DFT results

We ran r2SCAN+rVV10 on CsLi2BaCl5 [P4/mmm] and found that its energy separation between the two highest valence bands is 0.00 eV. When YPt10Bi [Pmmm, No. 47] is calculated with r2SCAN, the ΔH_f is -0.37 eV/atom.